compound & space group & system & functional & remark & result \\
\hline
Cu$_2$Au$_{13}$ & P$\bar{1}$ & - & MACE-MPA-0 (machine-learned potential) & - & G$_{Hill}$ 20.47 GPa; Young's modulus (Voigt–Reuss–Hill average) 58.46 GPa; VRH Poisson's ratio 0.428; isotropic aggregate V$_P$ 3.077 km/s; polycrystalline shear wave velocity 1.094 km/s; θ$_D$ from elastic constants 142.8 K \\
NbTa$_2$Si$_2$ & P4/mbm & (100)-oriented surface, 10.0 Å thick & DFT-LDA & doubtful: it includes the strain energy of another functional's geometry & surface formation energy 2.9 J/m2 \\
Mo1 Te8 Ti2 W1 & P6̄m2 & neutral Te vacancy (site 1 of 4), 48-atom cell & r2SCAN+rVV10 & - & mean radial displacement of the defect's first coordination shell (positive outward) 0.356 angstrom; max. displacement of host atoms 1.010 angstrom \\
AuIn2Sn2Sb & R-3m & (11-20) surface, 10.7 Å film & r²SCAN & - & surface formation energy 0.3 J/m2 \\